tetragonal HfSiO4 (#141), hafnium-site cobalt, 0 charge state, S = 5/2, symmetry close to Cs
functional: r2SCAN on HSE06 geometries
integrated spin density summed over all Co sites: 3.16 electrons
integrated spin density summed over all Hf sites: -0.01 electrons
integrated spin density summed over all O sites: 1.83 electrons
integrated spin density summed over all Si sites: 0.01 electrons

hexagonal La2O3 (#164), lanthanum-site cobalt, charge state 0, S = 2, approximately Cs symmetry
functional: hybrid DFT (HSE06)
integrated spin density summed over all Co sites: 3.11 electrons
integrated spin density summed over all La sites: 0.02 electrons
integrated spin density summed over all O sites: 0.86 electrons

monoclinic ZrO2, zirconium-site cobalt, 0 charge state, S = 5/2, symmetry close to C1
functional: DD-PBE0 on HSE06 geometries
integrated spin density summed over all Co sites: 3.17 electrons
integrated spin density summed over all O sites: 1.83 electrons
integrated spin density summed over all Zr sites: 0.00 electrons

tetragonal SrTiO3 (#140), titanium-site cobalt, -2 charge state, S = 3/2, near-Ci symmetry
functional: hybrid DFT (HSE06)
remark: some of the distortion may be the host's own
integrated spin density summed over all Co sites: 2.72 electrons
integrated spin density summed over all O sites: 0.23 electrons
integrated spin density summed over all Sr sites: -0.01 electrons
integrated spin density summed over all Ti sites: 0.06 electrons

ordered Hf0.5Zr0.5O2 (#7), hafnium-site cobalt, polar o-phase, (001) planes stacked Hf/Zr/Hf/Zr, q = 0, spin state S = 5/2, local symmetry ~C1
functional: hybrid DFT (HSE06)
remark: a lower, rearranged state exists
integrated spin density summed over all Co sites: 3.21 electrons
integrated spin density summed over all Hf sites: 0.00 electrons
integrated spin density summed over all O sites: 1.79 electrons
integrated spin density summed over all Zr sites: 0.00 electrons

tetragonal rutile SnO2, tin-site cobalt, Q = +1, S = 1, pseudo-C2v symmetry
functional: hybrid DFT (HSE06)
remark: the ground state is unsure
integrated spin density summed over all Co sites: 1.00 electrons
integrated spin density summed over all O sites: 1.02 electrons
integrated spin density summed over all Sn sites: -0.02 electrons